DFT results

orthorhombic ZnAsI in Cmcm; LDA (remark: without LO-TO splitting); highest phonon wavenumber at q = 0 (without LO–TO splitting) 284 cm^-1
cubic VIrGe in F$\bar{4}$3m; PET-OMat-S (machine-learned potential); K$_{0}$ 192 GPa